| compound | symmetry | system | method | remark | result |
|---|---|---|---|---|---|
| tetragonal AlAsIn2P2 | I-4m2, No. 119 | at the lattice parameters of Ga2AlP2As | HSE | - | calculated minimum direct energy gap 2.293 eV |
| tetragonal AgP2Se2Tl3 | P-4m2, No. 115 | - | HSE | doubtful: the run may have ended in a false, metastable or unconverged electronic or spin state | calculated E_g 0.15 eV |